First-principles data

Crystal, Space group, Case, Method, Remark, Lowest stable charge state q [e]
InAlP2, P-4m2, As on In's site, DD-RSH-CAM, a charge may not be stable, -2
zincblende boron nitride, -, Pt(i) defect, r2SCAN with HSE06 band edges, a lower state may be missing; the guest may have taken a host atom's site; a further charge may be stable, -1
luzonite Ga3AlAs4, P-43m, "Ta on Ga's site, an ordered alloy", DD-RSH-CAM, -, 0.00
AlGaSb2, "P-4m2, No. 115", "Cu(Ga) defect, an ordered alloy", r2SCAN+rVV10 with HSE06 band edges, this method missed its lab check, -2
MgSe2Zn, "P-4m2, No. 115", "Nb(Zn) defect, an ordered alloy", HSE06, -, 0.00
ordered inverse spinel zinc orthostannate, "P4_122, No. 91", Mg(Sn) defect, HSE06, -, -2
corundum-type gallium oxide, -, Pd(i) defect, DD-RSH-CAM, a further charge may be stable; a lower state may be missing; this method missed its lab check, 0.00
Al7BN8, "Cm, No. 8", "Re(Al) defect, an ordered alloy, on the 4b site with 4 N neighbours at a mean 1.90 Å", r2SCAN with HSE06 band edges, a charge may not be stable; the carriers may be the host's own, -3
alpha-molybdenum trioxide, "Pnma, No. 62", Au(Mo) defect, DD-RSH-CAM, the carriers may be the host's own; a charge may not be stable, -5
α-arsenic triselenide, -, "Ni(As) defect, on the 4e site with 3 Se neighbours at a mean 2.42 Å", r2SCAN+rVV10 with HSE06 band edges, a charge may not be stable; a further charge may be stable; this method missed its lab check, -3
3R-MoS2, R3m, "Br on S's site, on the 3a site with 3 Mo neighbours at a mean 2.40 Å", r2SCAN+rVV10 with HSE06 band edges, a charge may not be stable; this method missed its lab check, -1